Calculated properties

Compound & Symmetry & Functional & Average sound velocity vm [km/s] & Longitudinal sound velocity along the fastest direction [km/s] & Minimum sound velocity over all directions [km/s] & Acoustic impedance Z (polycrystal) [MRayl] & κ_min (Cahill, 300 K) [W/(m·K)] \\
\hline
Al₃GaN₄ & Pm & DFT (r2SCAN) & 6.23 & 9.93 & 5.32 & 39.0 & 1.59 \\